{"compound": "trigonal TaCSi", "space_group": "P3_212", "method": "DFT-PBE", "density of states within about 0.2 eV of the Fermi level [states/eV per atom]": 0.335}
{"compound": "monoclinic ordered Zr0.5Ti0.5Si0.5Ge0.5", "space_group": "Pm", "system": "under 12 GPa pressure", "method": "DFT-PBE", "density of states within about 0.2 eV of the Fermi level [states/eV per atom]": 0.471}
{"compound": "rhombohedral NiPdV2Si2", "space_group": "R3m", "method": "DFT-PBEsol", "density [g/cm³]": 6.152, "mean distance to the nearest neighbour [Å]": 2.361, "lattice constant a [Å]": 3.844, "lattice constant c [Å]": 20.45, "mean distance from the Pd site to its 8 nearest neighbours [Å]": 2.487}
{"compound": "tetragonal NbZr2HfO8", "space_group": "P-4m2", "system": "-1.5% (001) biaxial strain", "method": "DFT (LDA)", "remark": "doubtful: the average over energy may be far from the value at the Fermi level itself, and can even change the other way", "density of states within about 0.4 eV of the Fermi level [states/eV per atom]": 0.263}